Task: estimate the DFT-PBE result for a (001) slab of C54-TiSi2 (8.5 Å thick film).
Answer: electronic DOS in a window of about ±0.2 eV centered on the Fermi energy 0.741 states/eV per atom

Q: What does revPBE give for a (010) slab of TiVSi4 [Amm2, no. 38] (6.9 Å thick film)?
A: The electronic DOS in a window of about ±0.2 eV centered on the Fermi energy is 0.537 states/eV per atom.

Task: estimate the DFT-PBE result for a (100) slab of TiGaSb [Fdd2, no. 43] (5.3 Å thick film).
Answer: electronic DOS in a window of about ±0.2 eV centered on the Fermi energy 0.834 states/eV per atom

Task: estimate the r2SCAN+rVV10 result for a (010) slab of CoPtCu5 [Cm, no. 8] (5.2 Å thick film).
Answer: electronic DOS in a window of about ±0.2 eV centered on the Fermi energy 0.399 states/eV per atom, spin polarisation of the electronic states near the Fermi level -16.14 % and maximum atom-resolved spin moment 1.987 Bohr magnetons

Q: What does PBE+D3(BJ) give for ordered Zr0.5Ti0.5Te2 [P2/m, no. 10]?
A: The electronic DOS in a window of about ±0.2 eV centered on the Fermi energy is 0.379 states/eV per atom.

Task: estimate the DFT (LDA) result for SnPt2Se6 [C2/m] (remark: doubtful).
Answer: electronic DOS in a window of about ±0.2 eV centered on the Fermi energy 0.146 states/eV per atom

Task: estimate the DFT-PBE result for a (010) slab of FeCo [Cmmm, no. 65] (4.0 Å thick film) (remark: doubtful).
Answer: electronic DOS in a window of about ±0.2 eV centered on the Fermi energy 0.843 states/eV per atom

Task: estimate the DFT (LDA) result for a two-dimensional structure of HfZrVSe6 [P3m1, no. 156] (layer count 1).
Answer: electronic DOS in a window of about ±0.2 eV centered on the Fermi energy 0.690 states/eV per atom, spin polarisation of the electronic states near the Fermi level 37.79 % and maximum atom-resolved spin moment 1.834 Bohr magnetons

Q: What does DFT-PBEsol give for B19 TiPt?
A: The electronic DOS in a window of about ±0.2 eV centered on the Fermi energy is 0.987 states/eV per atom and the Fermi-surface average of vF is 3.425 10⁵ m/s.

Q: What does DFT-PBE give for the (001) surface of CrB-type CaSi [Cmcm] (15.6 Å film)?
A: The electronic DOS in a window of about ±0.2 eV centered on the Fermi energy is 0.268 states/eV per atom.

Task: estimate the DFT (LDA) result for a (11-20) slab of ScTaC2 [R-3m, no. 166] (4.8 Å thick film).
Answer: electronic DOS in a window of about ±0.2 eV centered on the Fermi energy 0.487 states/eV per atom

Q: What does PBE+D3(BJ) give for CeLaTe6 [Amm2, no. 38] (remark: doubtful)?
A: The electronic DOS in a window of about ±0.2 eV centered on the Fermi energy is 0.627 states/eV per atom and the spin polarisation of the electronic states near the Fermi level is 59.33 %.